When monoclinic TiTa₄Mo (C2/m, #12) (uniaxially strained by -1.5% along [100]) is calculated with GGA-PBEsol (remark: without LO-TO splitting), the highest Γ-point phonon frequency is 238 cm⁻¹.
We ran rev-vdW-DF2 on trigonal As₂Se₃ (P3̄m1, #164) (remark: without LO-TO splitting) and found that its highest Γ-point phonon frequency is 246 cm⁻¹.
When triclinic LuMoO₄Br (P1̄, #2) (uniaxially strained by +0.8% along [001]) is calculated with GGA-PBEsol (remark: without LO-TO splitting), the highest Γ-point phonon frequency is 943 cm⁻¹.
When CaF2-type PtAl₂ (uniaxially strained by +1.2% along [111]) is calculated with rVV10+SOC (remark: without LO-TO splitting), the highest Γ-point phonon frequency is 273 cm⁻¹.
When cubic LiHfIrGe (F4̄3m, #216) (applied [001]–[110] shear of +3%) is calculated with r²SCAN (remark: without LO-TO splitting), the highest Γ-point phonon frequency is 412 cm⁻¹.
We ran HSE on ZnCd3SSe2Te (Cm) (+3% uniaxial strain along [010]) (remark: without LO-TO splitting) and found that its highest Γ-point phonon frequency is 263 cm⁻¹.
We ran HSE on cubic Sc₂RhPd (Fm3̄m, #225) (remark: without LO-TO splitting) and found that its highest Γ-point phonon frequency is 262 cm⁻¹.
We ran HSE12 on tetragonal Pt₂CuAl (P4/mmm, #123) (remark: without LO-TO splitting) and found that its highest Γ-point phonon frequency is 245 cm⁻¹.